First-principles data

Q: What does transition-state theory on rev-vdW-DF2//r²SCAN+rVV10 give for the reaction Ru(tmm)(CO)3 → Ru(tmm)(CO)2* + CO (Ru(tmm)(CO)3 = tricarbonyl(trimethylenemethane)ruthenium) at a full inhibitor layer of (dimethylamino)trimethylsilane (bound by SiMe3(NMe2) + H* → SiC3H9* + C2H7N; 0.7 per nm²) on methyl-functionalized amorphous SiO2 (model of SiOCH) with 2.8 Si-CH3/nm² and 1.4 OH/nm² (1.45 nm² surface unit cell, gas-phase pressure of 10 Pa) (remark: not checked against measurements; one patch of a glass that a learned potential made; the slab may have a lower form; with estimated vibrations)?
A: The Arrhenius activation energy Ea with the adsorbed state as initial state, T = 250 °C is 1.89 eV, the log10[k(250 °C)/s⁻¹] for the adsorbed precursor state reacting is -5.1, the log10(k_rev/s⁻¹) at 250 °C is 11.0, the Ea,des of the gaseous product at 250 °C (Arrhenius) is 0.16 eV, the lg(k_des/s⁻¹) for gaseous product desorption, T = 250 °C is 12.4 and the log10 of the reactive sticking probability at 250 °C is -19.1.

Task: estimate the transition-state theory on rev-vdW-DF2//r²SCAN+rVV10 result for the reaction N-H* + MoO2Cl2 → N-MoO2Cl* + HCl at a full inhibitor layer of phenol (bound by phenol → C6H5O* + H*; 1.7 per nm²), less one molecule per cell, on amorphous Si3N4 with 4.3 NH2 and 4.3 NH per nm² (1.16 nm² cell, gas at 10 Pa) (remark: not checked against measurements; its edge-sharing tetrahedra may be unusually reactive; one patch of a glass that a learned potential made; the slab has a lower form; with estimated vibrations).
Answer: Arrhenius activation energy Ea with the adsorbed state as initial state, T = 400 °C 0.93 eV, log10[k(400 °C)/s⁻¹] for the adsorbed precursor state reacting 6.3 and log10 of the reactive sticking probability at 400 °C -3.3

Task: estimate the transition-state theory on optB88-vdW//r²SCAN+rVV10 result for the reaction Ru(chd)(CO)3 → Ru(chd)(CO)3* (between the inhibitors; Ru(chd)(CO)3 = tricarbonyl(1,3-cyclohexadiene)ruthenium) at a full inhibitor layer of 3-hexyne (bound by hexyne → C6H9* + ½ H2; 3.2 per nm²), less one molecule per cell, on clean ruthenium (0001) surface (1.57 nm² surface unit cell, gas-phase pressure of 10 Pa) (remark: not checked against measurements; from a constrained structure, not a true saddle; the inhibitors move aside, over an unknown barrier; the top may be a constrained point on the way into the layer; with estimated vibrations).
Answer: Arrhenius activation energy Ea with the adsorbed state as initial state, T = 250 °C 0.59 eV, log10[k(250 °C)/s⁻¹] for the adsorbed precursor state reacting 4.9 and log10 of the reactive sticking probability at 250 °C -7.4